Computed values

| crystal | symmetry | case | functional | remark | result |
|---|---|---|---|---|---|
| Mg3Y3IrPt2 | P31m | - | HSE | - | density of states within about 0.4 eV of the Fermi level 0.560 states/eV per atom |
| KLaTa2O6 | Fm-3m | Sr substituting for K, 1 in 4 | HSE | - | density of states within about 0.4 eV of the Fermi level 0.243 states/eV per atom |
| TiCoGe | P31m, no. 157 | Cd_Ti, sublattice concentration 1/9 | GGA-PBEsol | - | density of states within about 0.4 eV of the Fermi level 0.795 states/eV per atom; net spin moment of the cell 0.000 μB; largest spin moment on one atom 0.000 μB |
| Fe5Al8 | I-43m | Co substituting for Al (11-fold site), 1 in 16 | HSE | - | density of states within about 0.4 eV of the Fermi level 0.292 states/eV per atom; spin polarisation near the Fermi level -24.29 %; net spin moment of the cell 22.04 μB; largest spin moment on one atom 2.842 μB |
| La2PtSe | P63/mmc, no. 194 | neutral Pt_Se, 32 atoms/cell | rev-vdW-DF2 | - | density of states within about 0.4 eV of the Fermi level 0.678 states/eV per atom |
| La2AlGa | Cmcm, no. 63 | - | GGA-PBEsol | - | density of states within about 0.4 eV of the Fermi level 0.653 states/eV per atom; shear modulus (Hill average) 37.12 GPa; Young's modulus (Hill average) 92.35 GPa; highest zone-centre vibration of the computed cell 297.8 cm⁻¹; energy of mixing from LaAl and LaGa in the Cmcm structure -28.70 meV/atom; Poisson's ratio (Hill average) 0.244 |
| VNbMo2O10 | P4mm, no. 99 | - | GGA-PBEsol | - | density of states within about 0.4 eV of the Fermi level 0.283 states/eV per atom; spin polarisation near the Fermi level -1.82 %; largest spin moment on one atom 0.409 μB |
| As2Te5 | C2/m, no. 12 | neutral V_Te (2-fold site), 35 atoms/cell | vdW-DF | - | density of states within about 0.4 eV of the Fermi level 0.271 states/eV per atom |
| Sc3Rh4Zn | R-3m | Lu substituting for Sc (14-fold site), 1 in 12 | HSE | doubtful: the k-mesh, or the interpolation on it, may be too coarse | density of states within about 0.4 eV of the Fermi level 0.243 states/eV per atom |
| YScPt4Al2 | P-6m2 | neutral Pt vacancy (next to 3 Al, 4 Pt, 3 Sc and 1 Y), 32-atom cell | r2SCAN+SOC | - | density of states within about 0.4 eV of the Fermi level 0.488 states/eV per atom |
| Y3NiSn5 | P31m | neutral Sn vacancy (9-fold site), 27-atom cell | r2SCAN+rVV10 | - | density of states within about 0.4 eV of the Fermi level 0.552 states/eV per atom |
| Pt4AgTe8 | I-4m2, no. 119 | Cl_Te (4-fold site), sublattice concentration 1/16 | GGA-PBEsol | - | density of states within about 0.4 eV of the Fermi level 0.392 states/eV per atom |
| Mo3Pt2Cu3 | P-4m2, no. 115 | Ir_Pt (next to 8 Cu and 4 Mo), sublattice concentration 1/8 | GGA-PBEsol | - | density of states within about 0.4 eV of the Fermi level 0.677 states/eV per atom |
| Y5Ir2 | P-1, no. 2 | Cu_Ir, sublattice concentration 1/8 | HSE12 | - | density of states within about 0.4 eV of the Fermi level 0.754 states/eV per atom |
| Cu3AsS4 | P-43m, no. 215 | P_Cu, sublattice concentration 1/12 | HSE | - | density of states within about 0.4 eV of the Fermi level 0.218 states/eV per atom |
| Hf2Zr3N4 | P-3m1, no. 164 | neutral V_Zr (6-fold site), 36 atoms/cell | r²SCAN | - | density of states within about 0.4 eV of the Fermi level 0.343 states/eV per atom |
| TaMoS4 | R3m, no. 160 | Fe_Ta, sublattice concentration 1/4 | r²SCAN | - | density of states within about 0.4 eV of the Fermi level 0.166 states/eV per atom |
| GdIn | R-3m | - | mBEEF | - | density of states within about 0.4 eV of the Fermi level 0.758 states/eV per atom; spin polarisation near the Fermi level 17.69 %; largest spin moment on one atom 7.029 μB |
| LaN2 | I4/mmm, no. 139 | - | LAK | - | density of states within about 0.4 eV of the Fermi level 0.585 states/eV per atom |
| Au2Ag | I4/mmm, no. 139 | - | GGA-PBEsol | doubtful | density of states within about 0.4 eV of the Fermi level 0.273 states/eV per atom |
| TmBi2O4Cl | P4/mmm, no. 123 | - | GGA-PBEsol | - | density of states within about 0.4 eV of the Fermi level 0.642 states/eV per atom; spin polarisation near the Fermi level -99.50 %; largest spin moment on one atom 1.822 μB |
| Ta2Sn3S2Se8 | P3m1, no. 156 | Br_S (next to 3 Ta), sublattice concentration 1/6 | vdW-DF3-opt1 | - | density of states within about 0.4 eV of the Fermi level 0.303 states/eV per atom |
| Sr2MgAu4Ge3 | C222, no. 21 | Ga_Ge (4-fold site), sublattice concentration 1/9 | GGA-PBEsol | - | density of states within about 0.4 eV of the Fermi level 0.434 states/eV per atom |
| Hf4Se7Te | P3m1 | Cl substituting for Se (site 2 of 7), 4.76% Cl | optB88-vdW | - | density of states within about 0.4 eV of the Fermi level 0.225 states/eV per atom |
| In4GaAlSb6 | C2 | Sn substituting for In (site 1 of 4), 12.5% Sn | MS1 | - | density of states within about 0.4 eV of the Fermi level 0.408 states/eV per atom |
| TiO | P-62m, no. 189 | Sr_Ti (6-fold site), sublattice concentration 1/18 | GGA-PBEsol | - | density of states within about 0.4 eV of the Fermi level 0.197 states/eV per atom |
| Y4Se3S | Pm-3m | - | vdW-DF-cx | - | density of states within about 0.4 eV of the Fermi level 0.495 states/eV per atom |
| Hf5TiC2N4 | P-3m1 | - | optB88-vdW | - | density of states within about 0.4 eV of the Fermi level 0.263 states/eV per atom |
| Pt2S2SeTe | Cm, no. 8 | - | LDA | - | density of states within about 0.4 eV of the Fermi level 0.251 states/eV per atom |
| Ti2MoSi2 | P4/mbm, no. 127 | - | r²SCAN | - | density of states within about 0.4 eV of the Fermi level 0.460 states/eV per atom |
| In5S8 | I-4m2, no. 119 | - | optB88-vdW | - | density of states within about 0.4 eV of the Fermi level 0.710 states/eV per atom |
| SrTi4O8 | R-3m | Mn substituting for Ti (site 1 of 2), 1 in 8 | GGA-PBEsol | - | density of states within about 0.4 eV of the Fermi level 0.467 states/eV per atom; spin polarisation near the Fermi level 20.23 %; net spin moment of the cell 5.612 μB; largest spin moment on one atom 3.950 μB |